{"compound": "MgZnGaAl2", "space_group": "I4mm", "method": "PET-OMAD-S (machine-learned potential)", "VRH shear modulus G [GPa]": 24.30, "VRH Young's modulus [GPa]": 64.65, "stiffness matrix element C11 [GPa]": 90.18, "stiffness matrix element C12 [GPa]": 54.80, "stiffness matrix element C13 [GPa]": 36.81, "stiffness matrix element C33 [GPa]": 137.3}
{"compound": "Co4NiAl5", "space_group": "P4/mmm", "method": "EAM (force field)", "VRH shear modulus G [GPa]": 28.40, "VRH Young's modulus [GPa]": 79.16, "stiffness matrix element C11 [GPa]": 136.7, "stiffness matrix element C12 [GPa]": 121.3, "stiffness matrix element C13 [GPa]": 120.8, "stiffness matrix element C33 [GPa]": 125.7}
{"compound": "Ga2AlPAs2", "space_group": "P3m1", "method": "MACE-MPA-0 (machine-learned potential)", "VRH shear modulus G [GPa]": 38.16, "VRH Young's modulus [GPa]": 98.23, "stiffness matrix element C11 [GPa]": 136.2, "stiffness matrix element C12 [GPa]": 52.37, "stiffness matrix element C13 [GPa]": 43.25, "stiffness matrix element C33 [GPa]": 142.5}
{"compound": "ordered Mg0.5Cd0.5S", "space_group": "P-4m2", "system": "at the lattice parameters of MgCdSe2", "method": "PBEsol", "VRH shear modulus G [GPa]": 19.94, "VRH Young's modulus [GPa]": 49.28, "stiffness matrix element C11 [GPa]": 62.69, "stiffness matrix element C12 [GPa]": 9.11, "stiffness matrix element C13 [GPa]": 22.34}
{"compound": "YAlC", "space_group": "Cmcm", "method": "PET-MAD-S 1.6 (machine-learned potential)", "VRH shear modulus G [GPa]": 82.48, "VRH Young's modulus [GPa]": 192.2, "ν (Hill average)": 0.165, "longitudinal acoustic velocity (polycrystalline average) [km/s]": 6.897, "transverse sound velocity vt of the polycrystalline aggregate [km/s]": 4.368, "Debye temperature ΘD from the average sound velocity [K]": 563.3}
{"compound": "Pb7SnSe8", "space_group": "Fm-3m", "method": "PBEsol", "VRH shear modulus G [GPa]": 30.00, "VRH Young's modulus [GPa]": 75.96, "stiffness matrix element C11 [GPa]": 139.9, "stiffness matrix element C12 [GPa]": 11.20, "stiffness matrix element C44 [GPa]": 16.98, "ν (Hill average)": 0.266}
{"compound": "FeMn2PtNi4", "space_group": "Pmmm", "method": "PET-OMat-S (machine-learned potential)", "remark": "not the ground state", "VRH shear modulus G [GPa]": 72.24, "VRH Young's modulus [GPa]": 181.7, "ν (Hill average)": 0.258, "longitudinal acoustic velocity (polycrystalline average) [km/s]": 4.645, "transverse sound velocity vt of the polycrystalline aggregate [km/s]": 2.655, "Debye temperature ΘD from the average sound velocity [K]": 382.9}
{"compound": "Pt2ZnGe2", "space_group": "P-3m1", "method": "PET-OMat-S (machine-learned potential)", "VRH shear modulus G [GPa]": 27.83, "VRH Young's modulus [GPa]": 77.65, "stiffness matrix element C11 [GPa]": 147.8, "stiffness matrix element C12 [GPa]": 100.3, "stiffness matrix element C13 [GPa]": 112.2, "stiffness matrix element C33 [GPa]": 176.9}
{"compound": "Hf4PbC2As", "space_group": "P-6m2", "method": "PET-OMat-S (machine-learned potential)", "VRH shear modulus G [GPa]": 84.99, "VRH Young's modulus [GPa]": 212.8, "stiffness matrix element C11 [GPa]": 243.3, "stiffness matrix element C12 [GPa]": 85.05, "stiffness matrix element C13 [GPa]": 95.19, "stiffness matrix element C33 [GPa]": 251.6}
{"compound": "CuH2OCl", "space_group": "Pmma", "method": "r2SCAN", "VRH shear modulus G [GPa]": 5.64, "VRH Young's modulus [GPa]": 16.18, "ν (Hill average)": 0.434, "longitudinal acoustic velocity (polycrystalline average) [km/s]": 3.756, "transverse sound velocity vt of the polycrystalline aggregate [km/s]": 1.283}
{"compound": "Mg3N2", "space_group": "P63/mmc", "method": "PBEsol", "VRH shear modulus G [GPa]": 73.69, "VRH Young's modulus [GPa]": 181.6, "stiffness matrix element C11 [GPa]": 211.2, "stiffness matrix element C12 [GPa]": 94.27, "stiffness matrix element C13 [GPa]": 48.88}
{"compound": "TiMoRu2", "space_group": "P4/mmm", "method": "PET-MAD-S 1.6 (machine-learned potential)", "VRH shear modulus G [GPa]": 72.64, "VRH Young's modulus [GPa]": 193.6, "stiffness matrix element C11 [GPa]": 308.7, "stiffness matrix element C12 [GPa]": 93.98, "stiffness matrix element C13 [GPa]": 163.1, "stiffness matrix element C33 [GPa]": 287.6}
{"compound": "Na2PdBr6", "space_group": "R-3", "method": "PET-OMat-S+D3(BJ) (machine-learned potential)", "VRH shear modulus G [GPa]": 9.18, "VRH Young's modulus [GPa]": 23.81, "stiffness matrix element C11 [GPa]": 36.63, "stiffness matrix element C12 [GPa]": 15.69, "stiffness matrix element C13 [GPa]": 13.14, "stiffness matrix element C33 [GPa]": 23.83}
{"compound": "Co2CuSn", "space_group": "Fm-3m", "method": "SevenNet-0 (machine-learned potential)", "VRH shear modulus G [GPa]": 27.70, "VRH Young's modulus [GPa]": 78.98, "stiffness matrix element C11 [GPa]": 186.1, "stiffness matrix element C12 [GPa]": 172.0, "stiffness matrix element C44 [GPa]": 62.44, "ν (Hill average)": 0.425}
{"compound": "Cr5Fe", "space_group": "Cmmm", "method": "PET-OMat-S (machine-learned potential)", "VRH shear modulus G [GPa]": 105.1, "VRH Young's modulus [GPa]": 265.1, "ν (Hill average)": 0.261, "longitudinal acoustic velocity (polycrystalline average) [km/s]": 6.533, "transverse sound velocity vt of the polycrystalline aggregate [km/s]": 3.714, "Debye temperature ΘD from the average sound velocity [K]": 545.0}
{"compound": "KRb5Cu2Br4", "space_group": "C2/m", "method": "PET-MAD-S 1.6 (machine-learned potential)", "VRH shear modulus G [GPa]": 6.24, "VRH Young's modulus [GPa]": 15.71, "ν (Hill average)": 0.258, "longitudinal acoustic velocity (polycrystalline average) [km/s]": 2.498, "transverse sound velocity vt of the polycrystalline aggregate [km/s]": 1.427, "Debye temperature ΘD from the average sound velocity [K]": 136.7}
{"compound": "Ba3As2S8", "space_group": "P-3m1", "method": "PBEsol", "VRH shear modulus G [GPa]": 17.63, "VRH Young's modulus [GPa]": 45.64, "stiffness matrix element C11 [GPa]": 57.84, "stiffness matrix element C12 [GPa]": 31.01, "stiffness matrix element C13 [GPa]": 14.29}
{"compound": "BaVAs2O8", "space_group": "C2/m", "method": "CHGNet 0.3.0 (machine-learned potential)", "VRH shear modulus G [GPa]": 23.57, "VRH Young's modulus [GPa]": 59.84, "ν (Hill average)": 0.270, "longitudinal acoustic velocity (polycrystalline average) [km/s]": 4.191, "transverse sound velocity vt of the polycrystalline aggregate [km/s]": 2.354, "Debye temperature ΘD from the average sound velocity [K]": 315.1}
{"compound": "Cd2HgS3", "space_group": "Imm2", "method": "GAM", "VRH shear modulus G [GPa]": 17.03, "VRH Young's modulus [GPa]": 45.44, "ν (Hill average)": 0.334, "longitudinal acoustic velocity (polycrystalline average) [km/s]": 3.602, "transverse sound velocity vt of the polycrystalline aggregate [km/s]": 1.799}
{"compound": "Lu6NiIn2", "space_group": "P-62m", "method": "PET-OMat-S (machine-learned potential)", "VRH shear modulus G [GPa]": 26.91, "VRH Young's modulus [GPa]": 69.43, "stiffness matrix element C11 [GPa]": 90.67, "stiffness matrix element C12 [GPa]": 41.93, "stiffness matrix element C13 [GPa]": 38.08, "stiffness matrix element C33 [GPa]": 79.61}
{"compound": "Ru2RhNi2Ga5", "space_group": "R-3m", "method": "SevenNet-l3i5 (machine-learned potential)", "VRH shear modulus G [GPa]": 21.18, "VRH Young's modulus [GPa]": 61.07, "stiffness matrix element C11 [GPa]": 217.7, "stiffness matrix element C12 [GPa]": 153.4, "stiffness matrix element C13 [GPa]": 150.1, "stiffness matrix element C33 [GPa]": 220.4}
{"compound": "Pb2Cd3SnTe6", "space_group": "P3m1", "method": "PET-OMAD-S (machine-learned potential)", "VRH shear modulus G [GPa]": 19.21, "VRH Young's modulus [GPa]": 50.62, "stiffness matrix element C11 [GPa]": 70.04, "stiffness matrix element C12 [GPa]": 30.16, "stiffness matrix element C13 [GPa]": 37.54, "stiffness matrix element C33 [GPa]": 66.39}
{"compound": "Sr3NiO4", "space_group": "Pm-3m", "method": "MACE-MPA-0 (machine-learned potential)", "remark": "not the ground state", "VRH shear modulus G [GPa]": 61.73, "VRH Young's modulus [GPa]": 149.6, "stiffness matrix element C11 [GPa]": 179.9, "stiffness matrix element C12 [GPa]": 39.78, "stiffness matrix element C44 [GPa]": 56.71, "ν (Hill average)": 0.212}
{"compound": "Ag3Al5", "space_group": "Pmmm", "method": "PET-MAD-S 1.6 (machine-learned potential)", "VRH shear modulus G [GPa]": 24.86, "VRH Young's modulus [GPa]": 68.43, "ν (Hill average)": 0.376, "longitudinal acoustic velocity (polycrystalline average) [km/s]": 4.622, "transverse sound velocity vt of the polycrystalline aggregate [km/s]": 2.058, "Debye temperature ΘD from the average sound velocity [K]": 273.1}
{"compound": "Co5Ni3", "space_group": "I-4m2", "method": "EAM (force field)", "VRH shear modulus G [GPa]": 70.24, "VRH Young's modulus [GPa]": 186.3, "stiffness matrix element C11 [GPa]": 226.7, "stiffness matrix element C12 [GPa]": 154.6, "stiffness matrix element C13 [GPa]": 154.7, "stiffness matrix element C33 [GPa]": 227.0}
{"compound": "La2ZrN2Se2", "space_group": "I4/mmm", "method": "PET-OMat-S+D3(BJ) (machine-learned potential)", "VRH shear modulus G [GPa]": 60.71, "VRH Young's modulus [GPa]": 152.8, "stiffness matrix element C11 [GPa]": 238.6, "stiffness matrix element C12 [GPa]": 98.21, "stiffness matrix element C13 [GPa]": 39.01, "stiffness matrix element C33 [GPa]": 157.7}
{"compound": "MgSc2ZrO6", "space_group": "R3", "method": "r2SCAN", "VRH shear modulus G [GPa]": 82.90, "VRH Young's modulus [GPa]": 214.5, "stiffness matrix element C11 [GPa]": 310.0, "stiffness matrix element C12 [GPa]": 145.9, "stiffness matrix element C13 [GPa]": 103.8}
{"compound": "KVBr6", "space_group": "F-43m", "method": "PBEsol", "VRH shear modulus G [GPa]": 2.11, "VRH Young's modulus [GPa]": 5.94, "stiffness matrix element C11 [GPa]": 12.23, "stiffness matrix element C12 [GPa]": 10.49, "stiffness matrix element C44 [GPa]": 3.75, "ν (Hill average)": 0.410}
{"compound": "Li2TlNbO4", "space_group": "I-42m", "method": "PBEsol", "VRH shear modulus G [GPa]": 10.10, "VRH Young's modulus [GPa]": 28.58, "stiffness matrix element C11 [GPa]": 96.51, "stiffness matrix element C12 [GPa]": 51.82, "stiffness matrix element C13 [GPa]": 36.97}
{"compound": "MgVRh4Ga2", "space_group": "P4/mmm", "method": "MACE-MPA-0 (machine-learned potential)", "VRH shear modulus G [GPa]": 61.98, "VRH Young's modulus [GPa]": 165.6, "stiffness matrix element C11 [GPa]": 271.1, "stiffness matrix element C12 [GPa]": 90.98, "stiffness matrix element C13 [GPa]": 144.1, "stiffness matrix element C33 [GPa]": 213.7}
{"compound": "Nb2CoMo6", "space_group": "C2/m", "method": "SevenNet-l3i5 (machine-learned potential)", "VRH shear modulus G [GPa]": 46.12, "VRH Young's modulus [GPa]": 130.0, "ν (Hill average)": 0.409, "longitudinal acoustic velocity (polycrystalline average) [km/s]": 5.593, "transverse sound velocity vt of the polycrystalline aggregate [km/s]": 2.190, "Debye temperature ΘD from the average sound velocity [K]": 294.9}
{"compound": "Pt8Cu", "space_group": "I4/mmm", "method": "PET-OMat-S (machine-learned potential)", "VRH shear modulus G [GPa]": 57.00, "VRH Young's modulus [GPa]": 157.9, "stiffness matrix element C11 [GPa]": 318.7, "stiffness matrix element C12 [GPa]": 165.0, "stiffness matrix element C13 [GPa]": 204.1, "stiffness matrix element C33 [GPa]": 273.9}